{"compound": "K3SbSe4", "space_group": "Cmc21", "method": "r2SCAN+rVV10", "formation energy from the elements [eV per atom]": -1.03}
{"compound": "Sr2As2O7", "space_group": "C2/m", "method": "r²SCAN", "formation energy from the elements [eV per atom]": -2.24}
{"compound": "RbLi₃Pt₆", "space_group": "P6̄2m, no. 189", "method": "PBE", "formation energy from the elements [eV per atom]": -0.48}
{"compound": "HfMoS", "space_group": "P4/nmm", "method": "r2SCAN+rVV10", "formation energy from the elements [eV per atom]": -1.01}
{"compound": "MgPtGa", "space_group": "Pnma, no. 62", "method": "r²SCAN", "formation energy from the elements [eV per atom]": -0.78}
{"compound": "CaPd6Sn", "space_group": "P4/mmm", "method": "r²SCAN", "formation energy from the elements [eV per atom]": -0.50}
{"compound": "YRhSi", "space_group": "Pnma, no. 62", "method": "r2SCAN+rVV10", "formation energy from the elements [eV per atom]": -1.12}
{"compound": "Na₃IrF₆", "space_group": "P2₁/c, no. 14", "method": "r²SCAN", "formation energy from the elements [eV per atom]": -2.47}
{"compound": "RhZn₂", "space_group": "Pnma, no. 62", "method": "r²SCAN", "formation energy from the elements [eV per atom]": -0.42}
{"compound": "Na2PdH6", "space_group": "Fm-3m", "method": "r2SCAN+rVV10", "formation energy from the elements [eV per atom]": -0.24}
{"compound": "Cs₂Pd₇Sb₂", "space_group": "P321, no. 150", "method": "r2SCAN+rVV10", "formation energy from the elements [eV per atom]": -0.32}
{"compound": "CsLiIr₄Si₄", "space_group": "P4mm, no. 99", "method": "PBE", "formation energy from the elements [eV per atom]": -0.46}
{"compound": "K₂ZrO₃", "space_group": "Cmcm, no. 63", "method": "r2SCAN+rVV10", "formation energy from the elements [eV per atom]": -2.72}
{"compound": "HoNiGa4", "space_group": "Cmcm", "method": "r²SCAN", "formation energy from the elements [eV per atom]": -0.57}
{"compound": "La₂BiI₂", "space_group": "P3̄m1, no. 164", "method": "rev-vdW-DF2", "formation energy from the elements [eV per atom]": -1.32}
{"compound": "BaYPb", "space_group": "P4/nmm, no. 129", "method": "PBE", "formation energy from the elements [eV per atom]": -0.49}
{"compound": "LuRe₂BC", "space_group": "Cmcm, no. 63", "method": "r²SCAN", "formation energy from the elements [eV per atom]": -0.45}
{"compound": "ScRhSi", "space_group": "Pnma, no. 62", "method": "r²SCAN", "formation energy from the elements [eV per atom]": -1.17}
{"compound": "YInO₂", "space_group": "R3̄m, no. 166", "method": "r²SCAN", "formation energy from the elements [eV per atom]": -2.49}
{"compound": "LaCu₂P₂", "space_group": "P4/nmm, no. 129", "method": "r²SCAN", "formation energy from the elements [eV per atom]": -0.81}
{"compound": "TiCr₃B₄", "space_group": "Cm, no. 8", "method": "r²SCAN", "formation energy from the elements [eV per atom]": -0.56}
{"compound": "CdBeSi₂Se₆", "space_group": "C222, no. 21", "method": "r2SCAN+rVV10", "formation energy from the elements [eV per atom]": -0.61}
{"compound": "CaAuPb", "space_group": "Pmmn, no. 59", "method": "r²SCAN", "formation energy from the elements [eV per atom]": -0.67}
{"compound": "NaScO₂", "space_group": "P6₃/mmc, no. 194", "method": "BEEF-vdW", "formation energy from the elements [eV per atom]": -2.88}